Relaxed structures from a DFT study of the reaction Cl* + H* → HCl(g) (recombinative desorption) at two neighbouring rebonded atoms at a step's foot (Si-Cl and Ge-H) on otherwise H-covered Si(001)-2×1 with rebonded SB steps

They can include metastable forms and reference structures, such as a clean host or a free molecule. Learned potentials proposed many of the starting structures, and made any amorphous part.

A slab (ClGeH91Si203), relaxed in r2SCAN+rVV10 with the first 128 atoms held:
296
Lattice="15.3748 0 0 0 30.7495 0 0 0 22.5" pbc="T T F"
H 1.922 0.789 6
H 5.766 0.789 6
H 9.609 0.789 6
H 13.453 0.789 6
H 1.922 3.055 6
H 5.766 3.055 6
H 9.609 3.055 6
H 13.453 3.055 6
H 1.922 4.633 6
H 5.766 4.633 6
H 9.609 4.633 6
H 13.453 4.633 6
H 1.922 6.899 6
H 5.766 6.899 6
H 9.609 6.899 6
H 13.453 6.899 6
H 1.922 8.476 6
H 5.766 8.476 6
H 9.609 8.476 6
H 13.453 8.476 6
H 1.922 10.742 6
H 5.766 10.742 6
H 9.609 10.742 6
H 13.453 10.742 6
H 1.922 12.32 6
H 5.766 12.32 6
H 9.609 12.32 6
H 13.453 12.32 6
H 1.922 14.586 6
H 5.766 14.586 6
H 9.609 14.586 6
H 13.453 14.586 6
H 1.922 16.164 6
H 5.766 16.164 6
H 9.609 16.164 6
H 13.453 16.164 6
H 1.922 18.43 6
H 5.766 18.43 6
H 9.609 18.43 6
H 13.453 18.43 6
H 1.922 20.007 6
H 5.766 20.007 6
H 9.609 20.007 6
H 13.453 20.007 6
H 1.922 22.273 6
H 5.766 22.273 6
H 9.609 22.273 6
H 13.453 22.273 6
H 1.922 23.851 6
H 5.766 23.851 6
H 9.609 23.851 6
H 13.453 23.851 6
H 1.922 26.117 6
H 5.766 26.117 6
H 9.609 26.117 6
H 13.453 26.117 6
H 1.922 27.695 6
H 5.766 27.695 6
H 9.609 27.695 6
H 13.453 27.695 6
H 1.922 29.961 6
H 5.766 29.961 6
H 9.609 29.961 6
H 13.453 29.961 6
Si 1.922 1.922 6.968
Si 5.766 1.922 6.968
Si 9.609 1.922 6.968
Si 13.453 1.922 6.968
Si 1.922 5.766 6.968
Si 5.766 5.766 6.968
Si 9.609 5.766 6.968
Si 13.453 5.766 6.968
Si 1.922 9.609 6.968
Si 5.766 9.609 6.968
Si 9.609 9.609 6.968
Si 13.453 9.609 6.968
Si 1.922 13.453 6.968
Si 5.766 13.453 6.968
Si 9.609 13.453 6.968
Si 13.453 13.453 6.968
Si 1.922 17.297 6.968
Si 5.766 17.297 6.968
Si 9.609 17.297 6.968
Si 13.453 17.297 6.968
Si 1.922 21.14 6.968
Si 5.766 21.14 6.968
Si 9.609 21.14 6.968
Si 13.453 21.14 6.968
Si 1.922 24.984 6.968
Si 5.766 24.984 6.968
Si 9.609 24.984 6.968
Si 13.453 24.984 6.968
Si 1.922 28.828 6.968
Si 5.766 28.828 6.968
Si 9.609 28.828 6.968
Si 13.453 28.828 6.968
Si 0 1.922 8.327
Si 3.844 1.922 8.327
Si 7.687 1.922 8.327
Si 11.531 1.922 8.327
Si 0 5.766 8.327
Si 3.844 5.766 8.327
Si 7.687 5.766 8.327
Si 11.531 5.766 8.327
Si 0 9.609 8.327
Si 3.844 9.609 8.327
Si 7.687 9.609 8.327
Si 11.531 9.609 8.327
Si 0 13.453 8.327
Si 3.844 13.453 8.327
Si 7.687 13.453 8.327
Si 11.531 13.453 8.327
Si 0 17.297 8.327
Si 3.844 17.297 8.327
Si 7.687 17.297 8.327
Si 11.531 17.297 8.327
Si 0 21.14 8.327
Si 3.844 21.14 8.327
Si 7.687 21.14 8.327
Si 11.531 21.14 8.327
Si 0 24.984 8.327
Si 3.844 24.984 8.327
Si 7.687 24.984 8.327
Si 11.531 24.984 8.327
Si 0 28.828 8.327
Si 3.844 28.828 8.327
Si 7.687 28.828 8.327
Si 11.531 28.828 8.327
Si 0 3.844 9.63
Si 3.844 3.844 9.63
Si 7.688 3.844 9.63
Si 11.531 3.843 9.63
Si 3.864 11.527 9.615
Si 7.669 11.527 9.615
Si 11.551 11.525 9.618
Si 15.355 11.527 9.616
Si 3.863 26.911 9.616
Si 7.668 26.911 9.615
Si 11.551 26.911 9.616
Si 15.355 26.911 9.616
Si 3.868 15.381 9.669
Si 7.662 15.381 9.669
Si 11.556 15.381 9.67
Si 15.35 15.381 9.669
Si 3.876 19.219 9.711
Si 7.654 19.219 9.71
Si 11.564 19.219 9.711
Si 15.342 19.219 9.711
Si 3.868 23.057 9.669
Si 7.662 23.057 9.669
Si 11.556 23.057 9.669
Si 15.35 23.057 9.669
Si 0 7.717 9.793
Si 3.845 7.717 9.793
Si 7.684 7.716 9.792
Si 11.535 7.717 9.794
Si 3.846 30.719 9.794
Si 7.685 30.719 9.794
Si 11.533 30.719 9.795
Si 15.373 30.719 9.794
Si 1.922 3.843 10.944
Si 5.766 3.844 10.945
Si 9.609 3.842 10.944
Si 13.453 3.842 10.944
Si 1.923 11.498 10.869
Si 9.608 11.499 10.873
Si 1.922 26.94 10.869
Si 9.609 26.94 10.869
Si 5.768 11.584 10.957
Si 13.454 11.578 10.962
Si 1.922 15.381 10.953
Si 9.609 15.383 10.953
Si 1.921 19.219 11.006
Si 9.609 19.22 11.005
Si 1.922 23.056 10.953
Si 9.609 23.057 10.952
Si 5.765 26.858 10.958
Si 13.453 26.857 10.958
Si 5.765 15.431 11.072
Si 13.453 15.427 11.074
Si 5.765 23.01 11.073
Si 13.453 23.009 11.073
Si 9.607 7.748 11.229
Si 1.923 7.757 11.234
Si 5.764 7.772 11.242
Si 13.457 7.773 11.244
Si 5.765 19.22 11.174
Si 13.453 19.219 11.174
Si 1.922 30.679 11.234
Si 5.765 30.66 11.245
Si 9.609 30.679 11.234
Si 13.453 30.659 11.245
Si 1.922 13.394 12.161
Si 9.609 13.398 12.166
Si 1.922 25.043 12.161
Si 9.609 25.044 12.161
Si 5.764 13.474 12.339
Si 13.454 13.471 12.343
Si 1.921 17.269 12.304
Si 9.608 17.271 12.304
Si 1.921 21.168 12.304
Si 9.609 21.17 12.303
Si 5.765 24.967 12.338
Si 13.453 24.967 12.338
Si 1.922 2.009 12.428
Si 5.766 2.003 12.426
Si 9.609 2.009 12.429
Si 13.453 2.002 12.427
Si 1.922 5.677 12.429
Si 5.766 5.682 12.428
Si 9.608 5.674 12.43
Si 13.454 5.681 12.426
Si 1.929 9.849 12.524
Si 9.594 9.836 12.513
Si 1.922 28.588 12.525
Si 9.609 28.589 12.525
Si 5.752 9.874 12.552
Si 13.477 9.871 12.554
Si 5.764 17.275 12.556
Si 13.453 17.273 12.557
Si 5.765 21.166 12.556
Si 13.453 21.165 12.556
Si 5.765 28.558 12.559
Si 13.453 28.558 12.559
Si -0.001 2.637 13.642
Si 3.845 2.638 13.642
Si 7.686 2.639 13.642
Si 11.533 2.638 13.642
Si -0.001 5.048 13.642
Si 3.845 5.049 13.643
Si 11.533 5.049 13.642
Si 7.685 5.05 13.645
Si 0.065 13.133 13.569
Si 3.781 13.135 13.568
Si 7.748 13.147 13.57
Si 11.468 13.163 13.576
Si 0.062 25.304 13.567
Si 3.781 25.304 13.567
Si 7.75 25.305 13.567
Si 11.468 25.305 13.567
Si 0.036 10.633 13.738
Si 3.82 10.637 13.74
Si 7.699 10.639 13.711
Si 0.024 27.802 13.736
Si 3.82 27.802 13.736
Si 7.711 27.803 13.736
Si 11.507 27.803 13.736
Ge 11.508 10.623 13.778
Si 0.115 17.181 13.805
Si 3.727 17.182 13.804
Si 7.801 17.186 13.804
Si 11.414 17.19 13.804
Si 0.115 21.257 13.804
Si 3.728 21.257 13.804
Si 7.802 21.259 13.803
Si 11.415 21.261 13.803
Si 0.713 15.067 14.902
Si 3.133 15.069 14.902
Si 8.397 15.077 14.907
Si 10.817 15.086 14.909
Si 0.711 23.37 14.9
Si 3.132 23.37 14.9
Si 8.399 23.372 14.9
Si 10.819 23.373 14.9
H 0 2.111 15.039
H 3.844 2.111 15.039
H 7.686 2.111 15.039
H 11.532 2.111 15.039
H -0.001 5.575 15.039
H 3.844 5.575 15.04
H 7.687 5.577 15.042
H 11.532 5.575 15.039
Si 0.714 19.219 14.98
Si 3.129 19.219 14.981
Si 8.401 19.223 14.981
Si 10.815 19.226 14.981
H 0.049 10.14 15.146
H 3.808 10.142 15.147
H 0.039 28.293 15.146
H 3.804 28.294 15.146
H 7.727 28.294 15.146
H 11.492 28.294 15.145
H 11.489 10.109 15.226
Cl 7.723 9.94 15.675
H 0.228 15.068 16.315
H 3.619 15.069 16.314
H 7.906 15.075 16.318
H 11.303 15.087 16.322
H 0.226 23.369 16.313
H 3.616 23.37 16.313
H 7.913 23.371 16.313
H 11.304 23.371 16.313
H 0.221 19.219 16.39
H 3.623 19.219 16.39
H 7.907 19.222 16.39
H 11.31 19.223 16.39

A slab (ClGeH91Si203), relaxed in r2SCAN+rVV10 with the first 128 atoms held:
296
Lattice="15.3748 0 0 0 30.7495 0 0 0 25" pbc="T T F"
H 1.922 0.789 6
H 5.766 0.789 6
H 9.609 0.789 6
H 13.453 0.789 6
H 1.922 3.055 6
H 5.766 3.055 6
H 9.609 3.055 6
H 13.453 3.055 6
H 1.922 4.633 6
H 5.766 4.633 6
H 9.609 4.633 6
H 13.453 4.633 6
H 1.922 6.899 6
H 5.766 6.899 6
H 9.609 6.899 6
H 13.453 6.899 6
H 1.922 8.476 6
H 5.766 8.476 6
H 9.609 8.476 6
H 13.453 8.476 6
H 1.922 10.742 6
H 5.766 10.742 6
H 9.609 10.742 6
H 13.453 10.742 6
H 1.922 12.32 6
H 5.766 12.32 6
H 9.609 12.32 6
H 13.453 12.32 6
H 1.922 14.586 6
H 5.766 14.586 6
H 9.609 14.586 6
H 13.453 14.586 6
H 1.922 16.164 6
H 5.766 16.164 6
H 9.609 16.164 6
H 13.453 16.164 6
H 1.922 18.43 6
H 5.766 18.43 6
H 9.609 18.43 6
H 13.453 18.43 6
H 1.922 20.007 6
H 5.766 20.007 6
H 9.609 20.007 6
H 13.453 20.007 6
H 1.922 22.273 6
H 5.766 22.273 6
H 9.609 22.273 6
H 13.453 22.273 6
H 1.922 23.851 6
H 5.766 23.851 6
H 9.609 23.851 6
H 13.453 23.851 6
H 1.922 26.117 6
H 5.766 26.117 6
H 9.609 26.117 6
H 13.453 26.117 6
H 1.922 27.695 6
H 5.766 27.695 6
H 9.609 27.695 6
H 13.453 27.695 6
H 1.922 29.961 6
H 5.766 29.961 6
H 9.609 29.961 6
H 13.453 29.961 6
Si 1.922 1.922 6.968
Si 5.766 1.922 6.968
Si 9.609 1.922 6.968
Si 13.453 1.922 6.968
Si 1.922 5.766 6.968
Si 5.766 5.766 6.968
Si 9.609 5.766 6.968
Si 13.453 5.766 6.968
Si 1.922 9.609 6.968
Si 5.766 9.609 6.968
Si 9.609 9.609 6.968
Si 13.453 9.609 6.968
Si 1.922 13.453 6.968
Si 5.766 13.453 6.968
Si 9.609 13.453 6.968
Si 13.453 13.453 6.968
Si 1.922 17.297 6.968
Si 5.766 17.297 6.968
Si 9.609 17.297 6.968
Si 13.453 17.297 6.968
Si 1.922 21.14 6.968
Si 5.766 21.14 6.968
Si 9.609 21.14 6.968
Si 13.453 21.14 6.968
Si 1.922 24.984 6.968
Si 5.766 24.984 6.968
Si 9.609 24.984 6.968
Si 13.453 24.984 6.968
Si 1.922 28.828 6.968
Si 5.766 28.828 6.968
Si 9.609 28.828 6.968
Si 13.453 28.828 6.968
Si 0 1.922 8.327
Si 3.844 1.922 8.327
Si 7.687 1.922 8.327
Si 11.531 1.922 8.327
Si 0 5.766 8.327
Si 3.844 5.766 8.327
Si 7.687 5.766 8.327
Si 11.531 5.766 8.327
Si 0 9.609 8.327
Si 3.844 9.609 8.327
Si 7.687 9.609 8.327
Si 11.531 9.609 8.327
Si 0 13.453 8.327
Si 3.844 13.453 8.327
Si 7.687 13.453 8.327
Si 11.531 13.453 8.327
Si 0 17.297 8.327
Si 3.844 17.297 8.327
Si 7.687 17.297 8.327
Si 11.531 17.297 8.327
Si 0 21.14 8.327
Si 3.844 21.14 8.327
Si 7.687 21.14 8.327
Si 11.531 21.14 8.327
Si 0 24.984 8.327
Si 3.844 24.984 8.327
Si 7.687 24.984 8.327
Si 11.531 24.984 8.327
Si 0 28.828 8.327
Si 3.844 28.828 8.327
Si 7.687 28.828 8.327
Si 11.531 28.828 8.327
Si 0 3.844 9.63
Si 3.844 3.844 9.63
Si 7.688 3.844 9.63
Si 11.531 3.843 9.63
Si 3.864 11.527 9.615
Si 7.669 11.527 9.615
Si 11.551 11.525 9.618
Si 15.355 11.527 9.616
Si 3.863 26.911 9.616
Si 7.668 26.911 9.615
Si 11.551 26.911 9.616
Si 15.355 26.911 9.616
Si 3.868 15.381 9.669
Si 7.662 15.381 9.669
Si 11.556 15.381 9.67
Si 15.35 15.381 9.669
Si 3.876 19.219 9.711
Si 7.654 19.219 9.71
Si 11.564 19.219 9.711
Si 15.342 19.219 9.711
Si 3.868 23.057 9.669
Si 7.662 23.057 9.669
Si 11.556 23.057 9.669
Si 15.35 23.057 9.669
Si 0 7.717 9.793
Si 3.845 7.716 9.793
Si 7.684 7.716 9.792
Si 11.535 7.717 9.794
Si 3.846 30.719 9.794
Si 7.685 30.719 9.794
Si 11.533 30.719 9.795
Si 15.373 30.719 9.794
Si 1.922 3.843 10.944
Si 5.766 3.844 10.945
Si 9.609 3.842 10.944
Si 13.453 3.842 10.944
Si 1.923 11.498 10.869
Si 9.608 11.499 10.873
Si 1.922 26.94 10.869
Si 9.609 26.94 10.869
Si 5.768 11.584 10.957
Si 13.454 11.578 10.962
Si 1.922 15.381 10.953
Si 9.609 15.383 10.953
Si 1.921 19.219 11.006
Si 9.609 19.22 11.005
Si 1.922 23.056 10.953
Si 9.609 23.057 10.952
Si 5.765 26.858 10.958
Si 13.453 26.857 10.958
Si 5.765 15.431 11.072
Si 13.453 15.427 11.074
Si 5.765 23.01 11.073
Si 13.453 23.009 11.073
Si 9.607 7.748 11.229
Si 1.923 7.757 11.234
Si 5.764 7.772 11.242
Si 13.457 7.773 11.244
Si 5.765 19.22 11.174
Si 13.453 19.219 11.174
Si 1.922 30.679 11.234
Si 5.765 30.66 11.245
Si 9.609 30.679 11.234
Si 13.453 30.659 11.245
Si 1.922 13.394 12.161
Si 9.609 13.398 12.166
Si 1.922 25.043 12.161
Si 9.609 25.044 12.161
Si 5.764 13.474 12.339
Si 13.454 13.471 12.343
Si 1.921 17.269 12.304
Si 9.608 17.271 12.304
Si 1.921 21.168 12.304
Si 9.609 21.17 12.303
Si 5.765 24.967 12.338
Si 13.453 24.967 12.338
Si 1.922 2.009 12.428
Si 5.766 2.003 12.426
Si 9.609 2.009 12.429
Si 13.453 2.002 12.427
Si 1.922 5.677 12.429
Si 5.766 5.682 12.428
Si 9.608 5.674 12.43
Si 13.454 5.681 12.426
Si 1.929 9.849 12.524
Si 9.594 9.836 12.513
Si 1.922 28.588 12.525
Si 9.609 28.589 12.525
Si 5.752 9.874 12.552
Si 13.477 9.871 12.554
Si 5.764 17.275 12.556
Si 13.453 17.273 12.557
Si 5.765 21.166 12.556
Si 13.453 21.165 12.556
Si 5.765 28.558 12.559
Si 13.453 28.558 12.559
Si -0.001 2.637 13.642
Si 3.845 2.638 13.642
Si 7.686 2.639 13.642
Si 11.533 2.638 13.642
Si -0.001 5.048 13.642
Si 3.845 5.049 13.643
Si 11.533 5.049 13.642
Si 7.685 5.05 13.645
Si 0.065 13.132 13.569
Si 3.781 13.135 13.568
Si 7.748 13.147 13.57
Si 11.468 13.163 13.576
Si 0.062 25.303 13.567
Si 3.781 25.304 13.567
Si 7.75 25.305 13.567
Si 11.468 25.305 13.567
Si 0.036 10.633 13.738
Si 3.82 10.637 13.74
Si 7.699 10.639 13.711
Si 0.024 27.802 13.736
Si 3.82 27.802 13.736
Si 7.711 27.803 13.736
Si 11.507 27.803 13.736
Ge 11.508 10.623 13.778
Si 0.115 17.181 13.805
Si 3.727 17.182 13.804
Si 7.801 17.186 13.804
Si 11.414 17.19 13.804
Si 0.115 21.257 13.804
Si 3.728 21.257 13.804
Si 7.802 21.259 13.803
Si 11.415 21.261 13.803
Si 0.713 15.067 14.902
Si 3.133 15.069 14.902
Si 8.397 15.077 14.907
Si 10.817 15.086 14.909
Si 0.711 23.37 14.9
Si 3.132 23.37 14.9
Si 8.399 23.372 14.9
Si 10.819 23.373 14.9
H 0 2.111 15.039
H 3.844 2.111 15.039
H 7.686 2.111 15.039
H 11.532 2.111 15.039
H -0.001 5.575 15.039
H 3.844 5.575 15.04
H 7.687 5.577 15.042
H 11.532 5.575 15.039
Si 0.714 19.219 14.98
Si 3.129 19.219 14.981
Si 8.401 19.223 14.981
Si 10.815 19.226 14.981
H 0.049 10.14 15.146
H 3.808 10.142 15.147
H 0.039 28.293 15.146
H 3.804 28.294 15.146
H 7.727 28.294 15.146
H 11.492 28.294 15.145
H 11.489 10.109 15.226
Cl 7.723 9.94 15.675
H 0.228 15.068 16.315
H 3.619 15.069 16.314
H 7.906 15.075 16.318
H 11.303 15.087 16.322
H 0.226 23.369 16.313
H 3.616 23.37 16.313
H 7.913 23.371 16.313
H 11.304 23.371 16.313
H 0.221 19.219 16.39
H 3.623 19.219 16.39
H 7.907 19.222 16.39
H 11.31 19.223 16.39
